Computed values

formula & symmetry & system & functional & remark & result \\
\hline
PtSSe & P3m1 & P = 4 GPa & HSE06+D3(BJ) & - & calculated energy band gap 0.00 eV \\
W$_8$Pd & I4/mmm & - & OFR2 & - & atomic volume 15.7 A^3/atom \\
niobium oxyphosphate & P4/nmm & under biaxial strain of +1.6% in the (100) plane & HSE & without LO-TO splitting & highest Γ-point phonon frequency 1177 cm^-1 \\
Sb$_4$S$_2$Te$_3$Se & Pm & - & TPSSh & - & calculated energy band gap 0.53 eV \\